Compound, Space group, Method, Mean distance from the S site to its first shell of neighbours [Å]
Ba3MoS6, "C2/m, no. 12", PBEsol, 2.382